{"formula": "AgNa2SbBr6", "sg": "C2/m", "xc": "r2SCAN+rVV10", "density [g/cm³]": 4.35, "energy above competing phases [meV/atom]": 16, "cohesive energy [eV/atom]": 2.77}
{"formula": "PtRbAs", "sg": "P21/c", "case": "NSP calculation", "xc": "r2SCAN", "density [g/cm³]": 7.01, "cohesive energy [eV/atom]": 3.73, "states at Fermi level [per eV per atom]": 0.21}